Computed values

| Crystal | Symmetry | Case | Functional | Remark | Result |
|---|---|---|---|---|---|
| corundum-type Ga$_2$O$_3$ | - | W$_{\mathrm{i}}$ defect | r2SCAN | the spin is unsure; a lower state may be missing | local magnetic moment on the W atom in charge state +3, within its PAW sphere 0.87 μB; local magnetic moment on the W atom in charge state +2, within its PAW sphere 1.73 μB |
| Pb$_2$ZrTiO$_6$ | R3m | W$_{\mathrm{Pb}}$ defect, Wyckoff 3a site, 9-fold coordinated by O, mean neighbour distance 2.77 Å | r2SCAN | the spin is unsure | local magnetic moment on the W atom in charge state +3, within its PAW sphere 0.81 μB; local magnetic moment on the W atom in charge state +2, within its PAW sphere 1.61 μB; local magnetic moment on the W atom in charge state -2, within its PAW sphere 1.56 μB |